Task: estimate the RPBE//r2SCAN+rVV10 result for the reaction Zn(CH3)2(g) → ZnCH3* + CH3* (dissociative adsorption; ZnCH3 goes to the As atom and CH3 to the Ga atom) at two bonded surface atoms (bare Ga and bare As) on clean cation-polar (A) GaAs(111)-2×2 surface (periodic surface cell, 1.66 nm²) (remark: r2SCAN+rVV10 missed its lab check on barriers; a lower path may exist).
Answer: activation energy from the adsorbed state 0.31 eV, E<sub>TS</sub> − E(separated reactants) 0.57 eV, ΔE‡_rev 1.12 eV and overall reaction barrier, maximum energy rise from any state to a subsequent state 0.57 eV

Q: What does RPBE//r2SCAN+rVV10 give for the reaction O-SnMe3* + H2O → O-SnMe2(OH)* + CH4 (co-reactant's ligand exchange; following O-H* + SnMe4 → O-SnMe3* + CH4; the grafted Sn is bonded to one O of the surface) on α-cristobalite SiO<sub>2</sub>(101) with a single-silanol surface concentration of 4.9 × 10¹⁴ cm⁻² (slab area 1.63 nm² per cell) (remark: r2SCAN+rVV10 missed its lab check on barriers)?
A: The activation energy from the adsorbed state is 1.43 eV, the barrier height measured from the separated reactants is 1.14 eV and the reverse activation barrier E<sub>a</sub>,r with respect to the adsorbed products is 1.94 eV.

Q: What does HSE06-D3(BJ)//r2SCAN+rVV10 give for the etch step (*C)SiF3 + HF(g) → *CH + SiF4(g) (HF breaking the last Si-C back bond; once the site has reacted with 2 HF) on 4H-SiC(0001), with one H on each top Si atom (0.98 nm² cell) (remark: r2SCAN+rVV10 missed its lab check on barriers; a higher saddle may lie on the way; on the hexagonally stacked one of this polytype's two terraces; other bonds change too; the saddle covers only a later part of the step)?
A: The activation energy from the adsorbed state is 1.81 eV and the energy of the transition state with respect to the infinitely separated reactants is 1.60 eV.

Q: What does rev-vdW-DF2 on r2SCAN+rVV10 geometries give for the reaction Si-N + HBr → Si-Br + H-N of one molecule with one Si-N bond in Hf<sub>2</sub>Si<sub>2</sub>O<sub>5</sub>N<sub>2</sub> with an amorphous structure (for the bond with the lowest-energy transition state found) (remark: barely checked against measurements; a learned potential made the glass; probably about 0.2 eV too low, to judge by coupled cluster on molecules; the search is unsure in glasses with a metal; the molecule may have easier ways to react; the attacked bond doesn't fully break; a higher saddle may lie on the way; includes the molecule's move from another atom, where it may react more easily)?
A: The barrier to reaction from the molecule's energetically most favourable state beside the bond is 0.38 eV.

Q: What does r2SCAN+rVV10 give for the reaction GeH3SiH3(g) → GeH2SiH3* + H* (dissociative adsorption) at two bonded surface atoms (bare Ge and bare Ge) on H-terminated Ge(110) except at the reaction site (periodic surface cell, 1.36 nm²) (remark: this method missed its lab check on barriers)?
A: The activation energy from the adsorbed state is 0.68 eV, the E<sub>TS</sub> − E(separated reactants) is 0.23 eV, the ΔE‡_rev is 2.07 eV and the overall reaction barrier, maximum energy rise from any state to a subsequent state is 0.68 eV.

Task: estimate the HSE06-D3(BJ)//r2SCAN+rVV10 result for the reaction Ga(C2H5)3(g) + NH2* → NH(Ga(C2H5)2)* + C2H6(g) (exchange with a surface group; the two bonds swap partners) at a surface Al atom on H-precovered AlN(0001), reaction site excepted (three-quarters of the surface atoms H-terminated, an adjacent Al among them, A = 1.00 nm² per cell) (remark: not checked against measurements; a higher saddle may lie on the way; a lower path may exist; the saddle covers only a later part of the step; the saddle may be that of another motion; the surface rearranged as it relaxed).
Answer: energy barrier measured from an intermediate 1.37 eV, E<sub>TS</sub> − E(separated reactants) -1.29 eV and overall activation energy, largest rise from any state to a later one, with desorption included 1.80 eV

Task: estimate the r2SCAN+rVV10 result for the reaction OH* + NH3 → NH2* + H2O (surface group's replacement) on monoclinic HfO<sub>2</sub>(-111) bearing 2.3 terminal OH and 2.3 bridging OH per nm² (hydroxylated) (slab area 1.31 nm² per cell) (remark: not checked against measurements; no saddle was found; the barrier may be largely the molecule's release from another site).
Answer: activation energy from the adsorbed state 2.25 eV

Q: What does rev-vdW-DF2//r2SCAN+rVV10 give for the ligand transfer F* + Zn(C2H5)2 → C2H5* + ZnF(C2H5), which hands C2H5 to a top Al atom (originally bonded to 5 F) on α-AlF3(01-12) at its fivefold site (1.92 nm² cell) (remark: r2SCAN+rVV10 missed its lab check on barriers; a lower path may exist)?
A: The activation energy from the adsorbed state is 0.68 eV, the E<sub>TS</sub> − E<sub>separated</sub> reactants is -0.30 eV and the reverse barrier height referenced to the adsorbed products is 0.06 eV.

Q: What does HSE06-D3(BJ)//r2SCAN+rVV10 with a ωB97M-V cluster correction give for the etch step (*N)2(*NH)SiH + HF(g) → (*N)(*NH)SiHF + *NH (HF breaking the Si-N back bond (to *N)) on β-Si<sub>3</sub>N<sub>4</sub>(0001) with 6.0 Si-H and 6.0 NH per nm² (supercell cross-section 1.50 nm²) (remark: r2SCAN+rVV10 missed its lab check on barriers)?
A: The activation energy from the adsorbed state is 0.96 eV, the energy of the transition state with respect to the infinitely separated reactants is 0.51 eV and the backward activation energy E<sub>a</sub>,b is 0.51 eV.

Q: What does rev-vdW-DF2//r2SCAN+rVV10 give for the etch step SF4(g) → F (on 1 Ni) + SF3 (on 2 Ni and 1 O), with the surface's Ni-O parted (SF4 breaking its S-F bond) on bare NiO(100) surface (1.38 nm^2 surface supercell) (remark: not checked against measurements; no Hubbard U; the path starts from an adduct; the saddle covers only a later part of the step)?
A: The activation energy from the adsorbed state is 0.39 eV, the E<sub>TS</sub> − E<sub>separated</sub> reactants is -0.45 eV and the overall activation energy, taken as the largest climb from any state to a later one is 0.39 eV.

Q: What does rev-vdW-DF2//r2SCAN+rVV10 give for the ligand transfer F* + TiCl4 → Cl* + TiFCl3, which hands Cl to a top Ga atom (originally bonded to 6 F) on hexacoordinate site on the (01-12) face of GaF<sub>3</sub> (2.01 nm^2 surface supercell) (remark: r2SCAN+rVV10 missed its lab check on barriers; a higher saddle may lie on the way; the saddle covers only part of the step; the saddle may be that of another motion)?
A: The activation energy from the adsorbed state is 0.72 eV, the E<sub>TS</sub> − E<sub>separated</sub> reactants is -0.50 eV and the reverse barrier height referenced to the adsorbed products is 0.21 eV.

Q: What does r2SCAN on r2SCAN+rVV10 geometries give for the reaction Ta-N + NH3 → Ta-NH2 + H-N of one molecule with one Ta-N bond in amorphous Ta3N5 (at one 2.04 Å bond picked as typical, with the attacked Ta bonded to 6 N, and the leaving N to 4 Ta at angles of 99°, 112° and 127° to the bond) (remark: barely checked against measurements; a learned potential made the glass; other bonds change too; probably about 0.2 eV too low, to judge by coupled cluster on molecules; the search is unsure in glasses with a metal; includes the molecule's move from another atom, where it may react more easily; the attacked bond doesn't fully break)?
A: The barrier to reaction from the molecule's energetically most favourable state beside the bond is 3.41 eV.

Task: estimate the r2SCAN+rVV10 result for the etch step (*Si)(*SiH)2Si• + C2F6(g) → (*Si)(*SiH)2SiF + CF3(CF2)(g) (the dangling bond taking F from C2F6) on Si(110), with one H on each top Si atom (1.25 nm² cell) (remark: this method missed its lab check on barriers; semilocal DFT tends to lower or remove radicals' barriers).
Answer: activation energy from the adsorbed state 1.07 eV, energy of the transition state with respect to the infinitely separated reactants 0.89 eV, reverse activation barrier with respect to the adsorbed final state 1.62 eV and overall activation energy (maximum energy rise from any state to any later state, desorption included) 1.07 eV

Q: What does RPBE//r2SCAN+rVV10 give for the reaction O-AlMe(OiPr)* + H2O2 → O-Al(OMe)(OiPr)* + H2O (oxidant's insertion; following O-H* + AlMe2(OiPr) → O-AlMe(OiPr)* + CH4; the grafted Al is bonded to one O and one OH of the surface) on hydroxylated α-Al2O3(0001), with 15.3 bridging OH per nm² (1.37 nm² cell) (remark: not checked against measurements)?
A: The activation energy from the adsorbed state is 0.58 eV, the E<sub>TS</sub> − E(separated reactants) is 0.23 eV, the E<sub>b</sub>,rev referenced to the adsorbed products is 4.00 eV and the overall activation energy, largest rise from any state to a later one, with desorption included is 0.58 eV.

Task: estimate the r2SCAN+rVV10 result for the reaction CCTBA → CO* + C11H10Co2O5* (dissociative adsorption) on clean rhodium (111) surface (periodic surface cell, 0.99 nm²) (remark: this method missed its lab check on barriers; r2SCAN+rVV10's magnetism here may be an artefact).
Answer: activation energy from the adsorbed state 0.09 eV and E<sub>TS</sub> − E(separated reactants) -4.87 eV

Task: estimate the HSE06-D3(BJ)//r2SCAN+rVV10 with a ωB97M-V cluster correction result for the reaction Cl* + H* → HCl(g) (recombinative desorption) at the two atoms of one dimer (Si-Cl and Si-H) on otherwise hydrogen-terminated Ge(001) 2x1 surface whose outermost substrate layer is Si (periodic surface cell, 2.56 nm²) (remark: r2SCAN+rVV10 missed its lab check on barriers; no saddle was found).
Answer: activation energy 3.10 eV

Q: What does rev-vdW-DF2//r2SCAN+rVV10 give for the etch step (*C)3CH + Br(g) → (*C)3C• + HBr(g) (Br• taking H) on diamond(111) with a full monolayer of H on the top C atoms, one each (0.88 nm^2 surface supercell) (remark: r2SCAN+rVV10 missed its lab check on barriers; no saddle was found; semilocal DFT tends to lower or remove radicals' barriers; the gas has taken charge in one state, which semilocal DFT tends to put too low)?
A: The activation energy from the adsorbed state is 1.51 eV.

Task: estimate the r2SCAN+rVV10 result for the reaction O-TiCl3* + H2O → O-TiCl2(OH)* + HCl (co-reactant's ligand exchange; following O-H* + TiCl4 → O-TiCl3* + HCl; the grafted Ti is bonded to two O and one OH of the surface) on hydroxylated monoclinic ZrO2(001), with 7.5 bridging OH per nm² (1.07 nm² cell) (remark: this method missed its lab check on barriers; a lower path may exist; the barrier may be largely the molecule's release from another site).
Answer: activation energy from the adsorbed state 1.69 eV, barrier height measured from the separated reactants 0.38 eV and reverse activation barrier from an intermediate 0.81 eV

Q: What does RPBE//r2SCAN+rVV10 give for the reaction Cl* + H* → HCl(g) (recombinative desorption) at the two atoms of one dimer (Ga-Cl and P-H) on otherwise clean GaP(001)-2×4 with mixed dimers (2.36 nm² cell) (remark: r2SCAN+rVV10 missed its lab check on barriers; no saddle was found)?
A: The activation energy is 1.24 eV.

Q: What does HSE06-D3(BJ)//r2SCAN+rVV10 give for the ligand transfer F* + BBr3 → Br* + BFBr2, which hands Br to a top In atom (originally bonded to 6 F) on (01-12) InF<sub>3</sub> (1.17 nm^2 surface supercell) (remark: r2SCAN+rVV10 missed its lab check on barriers; no saddle was found)?
A: The activation energy from the adsorbed state is 0.43 eV.